crystal	system	functional	remark	result
pristine anatase TiO2(101)	surface Ti atom (bonded to 5 O, and to Cl of the adsorbate; 0.6 Å below the adsorbate-free surface's top heavy atom) beside the adsorbed product of the step MoO2Cl2 → MoO2Cl* + Cl*, adsorbate coverage of 0.86 per nm²	HSE06 ΔSCF on r2SCAN+rVV10 geometries	its lab check passed, but had no case like this; the product may have lower forms; less sure for a transition metal in a compound	core-level Ti 2p3/2 binding-energy shift (relative to the substrate's own line) 0.05 eV
clean C54-TiSi2(001) slab	surface Ti atom (bonded to 7 Si, and to N of the adsorbate; level with the adsorbate-free surface's top heavy atom) beside intact adsorbed aniline, adsorbate coverage of 0.64 per nm²	r2SCAN ΔSCF on r2SCAN+rVV10 geometries	its lab check passed, but had no case like this; the thin slab distorts; the surface is metastable, as it has a lower form; a bond of the surface opens	core-level Ti 2p3/2 binding-energy shift (relative to the substrate's own line) 0.57 eV; initial-state part of the Ti 2p3/2 shift (relative to the substrate's own line) 0.89 eV; final-state (screening) part of the Ti 2p3/2 shift (relative to the substrate's own line) -0.32 eV
hydroxylated monoclinic HfO2(-111) surface (2.3 terminal OH/nm², 2.3 bridging OH/nm²)	Ti atom (in C9H21O3Ti; bonded to 3 O, and to 2 O of the surface) of the adsorbed product of the step O-H* + Ti(OiPr)4 → O-Ti(OiPr)3* + iPrOH, adsorbate coverage of 0.76 per nm²	r2SCAN ΔSCF on r2SCAN+rVV10 geometries	not checked against measurements; the product may have lower forms; less sure for a transition metal in a compound	core-level Ti 2p3/2 binding-energy shift (relative to Ti bonded to 4 O in gaseous Ti(OiPr)4) 0.16 eV; initial-state part of the Ti 2p3/2 shift (relative to Ti bonded to 4 O in gaseous Ti(OiPr)4) 1.26 eV; final-state (screening) part of the Ti 2p3/2 shift (relative to Ti bonded to 4 O in gaseous Ti(OiPr)4) -1.10 eV
bare tetragonal SrTiO3(001), TiO2-ended	surface Ti atom (bonded to 5 O; 0.1 Å below the surface's top heavy atom; one of 8 alike)	r2SCAN ΔSCF on r2SCAN+rVV10 geometries	its lab check passed, but had no case like this; the real surface's full reconstruction is left out; less sure for a transition metal in a compound	core-level Ti 2p3/2 binding-energy shift (relative to the substrate's own line) -0.26 eV; initial-state part of the Ti 2p3/2 shift (relative to the substrate's own line) -0.37 eV; final-state (screening) part of the Ti 2p3/2 shift (relative to the substrate's own line) 0.11 eV
bare TiC (100) substrate	surface Ti atom (bonded to 6 C; 2.2 Å below the surface's top heavy atom; one of 13 alike)	RPBE ΔSCF on r2SCAN+rVV10 geometries	its lab check passed, but had no case like this	core-level Ti 2p3/2 binding-energy shift (relative to the substrate's own line) 0.02 eV
bare TiN (100) substrate	surface Ti atom (bonded to 5 N, and to Cl of the adsorbate; 0.1 Å below the adsorbate-free surface's top heavy atom; one of 4 alike) beside intact adsorbed SiCl4, adsorbate coverage of 0.86 per nm²	RPBE ΔSCF on r2SCAN+rVV10 geometries	its lab check passed, but had no case like this; at best metastable, as a reacted form is lower	core-level Ti 2p3/2 binding-energy shift (relative to the substrate's own line) 0.01 eV
bare Ru(0001)	Ti atom (in Cl2Ti; bonded to 2 Cl, and to 4 Ru of the surface) of the adsorbed product of the step TiCl3* → TiCl2* + Cl* (earlier: TiCl4 dissociates at its bond to Cl), coverage 0.99 per nm²	r2SCAN ΔSCF on r2SCAN+rVV10 geometries	not checked against measurements; the product may have lower forms; less sure for a transition metal in a compound	core-level Ti 2p3/2 binding-energy shift (relative to Ti bonded to 4 Cl in gaseous TiCl4, after adding the adsorbate-free surface's work function) -5.65 eV; initial-state part of the Ti 2p3/2 shift (relative to Ti bonded to 4 Cl in gaseous TiCl4, after adding the adsorbate-free surface's work function) -2.18 eV; final-state (screening) part of the Ti 2p3/2 shift (relative to Ti bonded to 4 Cl in gaseous TiCl4, after adding the adsorbate-free surface's work function) -3.47 eV
bare (100)-oriented silicon surface with asymmetric dimers in a primitive (2×2) pattern	Ti atom (bonded to 4 N, and to 2 Si of the surface) of intact adsorbed Ti(NMe2)4, adsorbate coverage of 0.85 per nm²	PBEsol ΔSCF on r2SCAN+rVV10 geometries	not checked against measurements; partly dissociated, with a bond stretched by over 18%; less sure, as electrons probably drifted into a level that the hole pulls down; less sure for a transition metal in a compound	core-level Ti 2p3/2 binding-energy shift (relative to Ti bonded to 4 N in gaseous Ti(NMe2)4) 0.02 eV